First-principles data

[ωB97M-V/SMD//B3LYP-D4 with no outer waters] aqueous [Au(C3H3O4)(H2O)], linear, singlet, ligand bound by 1 carboxyl O, protonated at carboxyl O; ligand, in any protonation state: malonate: intrinsic atomic orbital partial charge on gold = 0.55 e, malonate ligand IAO charge = -0.74 e, q_IAO(H2O ligand) = 0.18 e, maximum hydrogen IAO charge = 0.454 e